DFT results

| formula | space group | system | theory | remark | result | experimental value |
|---|---|---|---|---|---|---|
| Pd$_{5}$In$_{7}$ | I4mm | - | SevenNet-l3i5 (machine-learned potential) | without LO-TO splitting | highest phonon wavenumber at q = 0 (without LO–TO splitting) 184 cm^-1 | - |
| wurtzite CdSe | P6$_{3}$mc | +3.38% [1$\bar{1}$00]/[0001] shear strain | hybrid DFT (HSE06) | - | computed energy gap 1.53 eV | unstrained CdSe (P63mc): band gap 1.7 eV (bulk) |
| YMn2Si2 | Fmmm, No. 69 | - | DFT (r2SCAN) | - | total magnetic moment per atom 0.89 μB/atom | - |
| SiBr3 | R-3 | - | HSE06+D3 | - | lowest ω$_{opt}$(Γ) (< 0 if imaginary) 20.34 cm^-1 | - |
| ordered CuS$_{0.25}$Se$_{0.25}$Te$_{0.5}$ | P3m1 | +3% biaxial strain parallel to (10$\bar{1}$0), zero out-of-plane strain | DFT (PBEsol) | - | mean density of states in a window of roughly ±0.2 eV centred on E$_{F}$ 0.757 states/eV per atom; elastic strain energy 18.41 meV atom⁻¹; average of the two in-plane principal stresses (tension taken as positive) 4.318 GPa | - |
| MgWS$_{4}$ | P2/c | -1.5% (100) biaxial strain | hybrid DFT (HSE06) | - | computed lowest direct bandgap 0.528 eV; elastic strain energy 3.380 meV atom⁻¹; average of the two in-plane principal stresses (tension taken as positive) -1.786 GPa | - |
| Mo$_{3}$Rh$_{2}$Pt | P4/mmm | - | DFT (r2SCAN) | doubtful | intraband plasma frequency ω$_{p}$ (E ∥ c) 5.035 eV | - |
| BaSe3 | P-421m | - | AFQMC | - | cohesive energy per atom 3.688 eV atom⁻¹ | - |
| Hg$_{2}$Zn$_{4}$Se$_{3}$Te$_{3}$ | P3m1 | - | r²SCAN+rVV10 | - | formation energy -0.47 eV atom⁻¹ | - |
| MgAg2ZrSe4 | I-42m | - | DFT (LDA) | doubtful: it includes the strain energy of another functional's geometry | formation energy -0.67 eV atom⁻¹ | - |
| ordered Zn$_{0.25}$Mg$_{0.75}$S$_{0.75}$Se$_{0.25}$ | R3m | +1.5% (11$\bar{2}$0) biaxial strain | r²SCAN+D4 | - | cell volume per atom 22.9 Å3/atom | - |
| RbC$_{2}$O$_{2}$ | C2/m | fixed CsC$_{2}$O$_{2}$ cell | HISS+SOC | - | computed lowest direct bandgap 4.805 eV | - |
| Pd$_{5}$GaP | P4/mmm | - | r²SCAN+rVV10+SOC | - | computed energy gap 0.00 eV | - |
| ordered Cd$_{0.25}$Mg$_{0.75}$Se | R$\bar{3}$m | - | PET-OMAD-S (machine-learned potential) | - | cell volume per atom 20.8 Å3/atom | - |
| LiBeN | P2$_{1}$/c | - | DFT (r2SCAN) | - | length of lattice vector a 4.510 Å; unit-cell parameter b 4.711 Å; c 5.775 Å; density ρ 1.984 g cm⁻³; average nearest-neighbor distance 1.765 Å; angle β between the conventional lattice vectors a and c 125.1 deg | - |
| InGa$_{5}$BAs$_{7}$ | R3m | - | r²SCAN+rVV10+SOC | - | cell volume per atom 22.0 Å3/atom | - |
| CdZn4S4Se | I-4m2 | - | SCAN+rVV10 | - | formation energy -0.88 eV atom⁻¹ | - |
| BaCaPd | P2$_{1}$/m | - | hybrid DFT (HSE06) | - | formation energy -0.55 eV atom⁻¹ | - |
| Ba$_{2}$AuP | Fm$\bar{3}$m | - | r²SCAN+SOC | - | cell volume per atom 30.6 Å3/atom | - |
| ordered Ba$_{0.5}$Ca$_{0.5}$Te | P6$_{3}$/mmc | - | DFT (PBEsol) | - | cell volume per atom 36.1 Å3/atom | - |
| Mo6GaSb | Pm-3 | - | PET-OMat-S (machine-learned potential) | without LO-TO splitting | highest phonon wavenumber at q = 0 (without LO–TO splitting) 254 cm^-1 | - |
| H$_{6}$O$_{2}$ICl | R3m | -3% biaxial strain parallel to (0001), zero out-of-plane strain | HSE12s | - | computed lowest direct bandgap 5.699 eV | - |
| HfMoSe2Te2 | P-3m1, No. 164 | - | rVV10 | - | G$_{H}$ 25.15 GPa; aggregate Young's modulus Y (VRH) 61.55 GPa; single-crystal elastic constant C11 105.2 GPa; single-crystal elastic constant C12 17.62 GPa; single-crystal elastic constant C13 16.75 GPa; single-crystal elastic constant C33 45.89 GPa | - |
| In$_{3}$BN$_{2}$P$_{2}$ | P$\bar{4}$m2 | -0.75% (001) biaxial strain | r²SCAN+SOC | - | computed energy gap 0.00 eV | - |